Calculated properties

With hybrid DFT (HSE06), we obtain for a neutral Sr vacancy in SrMg5 (P4/mmm) (54-atom cell) a N(E) within ~0.4 eV of EF of 0.430 states/eV per atom.

Calculations on a neutral Nb monovacancy in Nb1 W3 (P4₂/mmc) (supercell size: 32 atoms) with r²SCAN+D3(BJ) yield a N(E) within ~0.4 eV of EF of 0.616 states/eV per atom.

Calculations on Fe substituting for Al (5-fold site) in La2CuGa4Al3 (C222) (1 in 9) with hybrid DFT (HSE06) yield a N(E) within ~0.4 eV of EF of 0.225 states/eV per atom, a spin polarization near the Fermi level of -1.12 %, a net spin magnetic moment per cell of 2.792 μB and a max. atomic spin moment ms of 2.896 μB.

Calculations on As1 Ca2 Rh2 (P-1) with OFR2 yield a N(E) within ~0.4 eV of EF of 0.372 states/eV per atom.

With r²SCAN+SOC, we obtain for Pt incorporated on the Ir sublattice in L10 VIr (1 in every 16 substituted) a N(E) within ~0.4 eV of EF of 1.007 states/eV per atom.

Calculations on B incorporated on the C sublattice in Au1 C1 Mn1 Y2 (P4/mmm) (1 in every 6 substituted) with SOGGA yield a N(E) within ~0.4 eV of EF of 0.699 states/eV per atom, a net spin magnetic moment per cell of 0.001 μB and a max. atomic spin moment ms of 2.884 μB.

With DFT (r2SCAN), we obtain for Mg3 Zr2 (R-3m) a N(E) within ~0.4 eV of EF of 0.705 states/eV per atom.

Calculations on Nb2 Pd9 Pt1 (P4/mmm) with rev-vdW-DF2 yield a N(E) within ~0.4 eV of EF of 0.528 states/eV per atom.

Calculations on CsCl-type FeSi with r²SCAN+rVV10 (remark: doubtful) yield a N(E) within ~0.4 eV of EF of 0.487 states/eV per atom.

With DFT (r2SCAN), we obtain for neutral N at an interstitial site in Al3 Cu2 Rh1 (P-3m1) (supercell size: 36 atoms) a N(E) within ~0.4 eV of EF of 0.257 states/eV per atom.

Calculations on a neutral Pd monovacancy in Ge2 Ni2 Pd1 Si1 (P4mm) (supercell size: 24 atoms) with DFT-PBEsol yield a N(E) within ~0.4 eV of EF of 0.479 states/eV per atom.

With DFT (r2SCAN), we obtain for a neutral Mg-on-Ni antisite in CaMgNiGe2 (I-4m2) (25-atom cell) a N(E) within ~0.4 eV of EF of 0.317 states/eV per atom.